DFT results

r2SCAN run on YAl3N4 (yttrium aluminum nitride) in Cm, Au interstitial, ordered phase of the alloy (remark: the guest may have taken a host atom's site; this charge state isn't settled) finished: nearest-neighbor Au-N distance (charge state -2) = 2.42 Å, nearest-neighbor Au-N distance (charge state -3) = 2.45 Å